{"formula": "one rhenium atom on free-standing monolayer 1H-TaS₂ with oxygen in place of one sulfur of the upper face", "case": "transition state for permeation through the layer", "xc": "rev-vdW-DF2", "net atomic charge of Re from Bader analysis [e]": 0.60, "Hirshfeld atomic spin moment, Re [μB]": 0.00, "total spin moment of the cell [μB]": 0.0, "nearest-neighbour Re–O distance [Å]": 2.05, "nearest-neighbour Re–S distance [Å]": 2.27, "nearest-neighbour Re–Ta distance [Å]": 2.54}